K2SrUSe4 (P2/m) was studied in r²SCAN+rVV10, where its 3p-projected electron count per K site in the occupied bands equals 6.0, its VBM-referenced center of mass of the occupied K 3p partial DOS equals -13.98 eV, its 6d-projected electron count per U site in the occupied bands equals 2.3, its 5f-projected electron count per U site in the occupied bands equals 2.9, its VBM-referenced center of mass of the occupied U 5f partial DOS equals -0.86 eV and its 4p-projected electron count per Se site in the occupied bands equals 4.9.
Mn3Ni (Fm-3m) was studied in r2SCAN meta-GGA, where its magnetisation μ0M equals 1.03 T and its spin polarisation P(EF) equals -10 %.
C3H14AgClN6OS3 (P-1) was studied in r²SCAN+rVV10, where its elastic tensor component C44 equals 9.0 GPa, its elastic tensor component C55 equals 8.4 GPa, its elastic tensor component C66 equals 12.8 GPa, its elastic tensor component C14 equals 0.1 GPa, its elastic tensor component C15 equals -0.2 GPa and its elastic tensor component C16 equals -10.9 GPa.
NiRhPt (Cm) was studied in r2SCAN meta-GGA, where its ρλ along the worst axis equals 9.18 ×10⁻¹⁶ Ω m² and its spin polarization of the current equals -2 %.
Within r2SCAN meta-GGA, CaRhPd (Imma) is found to have an average Bader charge of Ca of 1.36 e, an average Bader charge of Rh of -0.69 e and an average Bader charge of Pd of -0.67 e.
LiGd4CuO8 (Cmmm) was studied in r2SCAN meta-GGA, where its electron effective mass m* equals 1.50 m₀.
Within HSE06 hybrid DFT, double perovskite CaMnTi2O6 (P4_2mc) is found to have a calculated energy band gap of 2.56 eV.
Within r2SCAN meta-GGA, Ag5Au3 (Cmmm) is found to have a 4d-projected electron count per Ag site in the occupied bands of 9.9, a centre of gravity of the occupied Ag 4d states with respect to the Fermi energy of -4.66 eV, a 5d-projected electron count per Au site in the occupied bands of 9.8 and a centre of gravity of the occupied Au 5d states with respect to the Fermi energy of -4.30 eV.
LiTl2SnBr6 (P2_1/c) was studied in r²SCAN+rVV10, where its magnetic moment per atom equals 0.00 Bohr magnetons per atom.
Within r2SCAN meta-GGA, CaRhIn2 (Cmcm) is found to have a shear modulus of 25.6 GPa, a Young modulus of 68.6 GPa, a Poisson's ratio (μ) of 0.34, a crystal density of 6.97 g/cm³, a bulk modulus of 69.7 GPa and a universal elastic anisotropy (AU) of 2.7.
Within r2SCAN meta-GGA, Fe4Pt (I4/m) is found to have a 3d-projected electron count per Fe site in the occupied bands of 6.7, a centre of gravity of the occupied Fe 3d states with respect to the Fermi energy of -2.81 eV, a 5d-projected electron count per Pt site in the occupied bands of 9.0 and a centre of gravity of the occupied Pt 5d states with respect to the Fermi energy of -4.34 eV.
Within r²SCAN+rVV10, AgAuTe2 (Immm) is found to have a C_abs/V of a small sphere in water (400–700 nm) of 18 μm²/μm³ and a C_abs/V of a small sphere in water (700–1350 nm) of 8.0 μm²/μm³.
Within r²SCAN+rVV10, Cs2TeI2Br4 (I4/mmm) is found to have an average Bader charge of Cs of 0.85 e, an average Bader charge of Te of 1.25 e, an average Bader charge of I of -0.40 e and an average Bader charge of Br of -0.54 e.
Within r²SCAN+rVV10, SrAg2IrBr8 (P2/m) is found to have a formation enthalpy of -0.86 eV atom⁻¹.
WPd12In3 (P4/mmm) was studied in r2SCAN meta-GGA, where its R(450 nm) equals 60 %, its R(550 nm) equals 61 %, its R(633 nm) equals 66 % and its R(650 nm) equals 67 %.
Within r2SCAN meta-GGA, YRhInAl4 (P4/mmm) is found to have an elastic tensor component C11 of 200 GPa, an elastic tensor component C12 of 46.0 GPa, an elastic tensor component C13 of 48.3 GPa, an elastic tensor component C33 of 196 GPa, an elastic tensor component C44 of 58.9 GPa and an elastic tensor component C66 of 56.6 GPa.
Within r²SCAN+U, Sr6Co3ScO12 (P1) is found to have a maximum local spin magnetic moment μ_spin within a sphere of 2.95 μB.
CsU2O4F5 (Cmcm) was studied in r2SCAN meta-GGA, where its energy separation between the two highest valence bands equals 0.00 eV.
Within r2SCAN meta-GGA, Dy2AlGe2 (P4/mbm) is found to have a C_abs/V of a small sphere in water (400–700 nm) of 10 μm²/μm³ and a C_abs/V of a small sphere in water (700–1350 nm) of 4.5 μm²/μm³.
RhPt6Au (C2/m) was studied in r2SCAN meta-GGA, where its ρλ along the worst axis equals 9.08 ×10⁻¹⁶ Ω m² and its spin polarization of the current equals 22 %.
V2MoZn (P4/mmm) was studied in r2SCAN meta-GGA, where its imaginary part of the interband dielectric function at 0.5 eV equals 33, its imaginary part of the interband dielectric function at 0.75 eV equals 37, its imaginary part of the interband dielectric function at 1 eV equals 61, its imaginary part of the interband dielectric function at 1.25 eV equals 53, its imaginary part of the interband dielectric function at 1.5 eV equals 42 and its imaginary part of the interband dielectric function at 2 eV equals 36.
Au8Zn (Immm) was studied in r2SCAN meta-GGA, where its 5d-projected electron count per Au site in the occupied bands equals 9.8, its centre of gravity of the occupied Au 5d states with respect to the Fermi energy equals -4.49 eV, its 3d-projected electron count per Zn site in the occupied bands equals 10 and its centre of gravity of the occupied Zn 3d states with respect to the Fermi energy equals -7.80 eV.
Ni5Rh2 (C2/c) was studied in r2SCAN meta-GGA, where its magnetic moment per atom equals 0.87 Bohr magnetons per atom.
Zr4InC2 (R-3m) was studied in r2SCAN meta-GGA, where its 4d-projected local density of states at the Fermi level per eV per zirconium atom equals 0.41, its 5s-projected local density of states at the Fermi level per eV per indium atom equals 0.026, its 5p-projected local density of states at the Fermi level per eV per indium atom equals 0.23 and its 2p-projected local density of states at the Fermi level per eV per carbon atom equals 0.064.
Within r²SCAN+U, SrCa7Mn6Ti2O23 (P1) is found to have a dNN(Ti–O) of 1.75 angstrom, a dNN(Mn–O) of 1.88 angstrom, a dNN(Ca–O) of 2.31 angstrom and a dNN(Sr–O) of 2.44 angstrom.
Cs2OsI2Cl4 (I4/mmm) was studied in HSE06 hybrid DFT, where its calculated direct gap Eg^dir equals 1.43 eV.
Within r2SCAN meta-GGA, CaYMg6 (Amm2) is found to have an imaginary part of the interband dielectric function at 0.5 eV of 93, an imaginary part of the interband dielectric function at 0.75 eV of 55, an imaginary part of the interband dielectric function at 1 eV of 38, an imaginary part of the interband dielectric function at 1.25 eV of 27, an imaginary part of the interband dielectric function at 1.5 eV of 22 and an imaginary part of the interband dielectric function at 2 eV of 11.
TlCeCuSe3 (Cmcm) was studied in r²SCAN+rVV10 shifted to the HSE06 gap, where its index of refraction for a-polarized light (589 nm) equals 3.96, its refractive index along the b axis at 589 nm equals 3.32 and its refractive index at 589 nm for light polarized along c equals 4.18.
Within r2SCAN meta-GGA, MoIr5Ga4 (P4/mmm) is found to have an elastic tensor component C11 of 459 GPa, an elastic tensor component C12 of 131 GPa, an elastic tensor component C13 of 219 GPa, an elastic tensor component C33 of 311 GPa, an elastic tensor component C44 of 105 GPa and an elastic tensor component C66 of 93.6 GPa.
K2ReOCl5 (Pnma) was studied in r²SCAN+rVV10, where its calculated energy band gap equals 1.03 eV.
Within r2SCAN meta-GGA, Cs2Pt(IO3)6 (R-3) is found to have a dNN(I–O) of 1.79 angstrom, a dNN(Pt–O) of 2.00 angstrom and a dNN(Cs–O) of 3.07 angstrom.
Hf2TiIrAu2Al3 (Amm2) was studied in r2SCAN meta-GGA, where its L* value equals 76, its colour parameter a* equals 3, its CIELAB b* equals 2 and its chroma in the CIE L*a*b* colour space equals 4.